tetragonal AlAsSiO in P4/nmm, No. 129 by LDA → density of states within about 0.2 eV of the Fermi level 0.254 states/eV per atom
tetragonal InLaCuGa2 in I-4m2, No. 119 by MACE-MPA-0 (machine-learned potential) → shear modulus (Hill average) 38.92 GPa, Young's modulus (Hill average) 99.19 GPa, elastic constant C11 123.0 GPa, elastic constant C12 39.43 GPa, elastic constant C13 55.81 GPa, elastic constant C33 111.2 GPa
tetragonal Sr2Ni2OSe2F2 in I4/mmm, No. 139, at a pressure of 12 GPa by HSE06 → density of states within about 0.2 eV of the Fermi level 0.282 states/eV per atom
trigonal Co2Zn2Ge in P-3m1, No. 164, uniaxially strained by -0.8% along [11-20] by HSE06 → calculated band gap 0.00 eV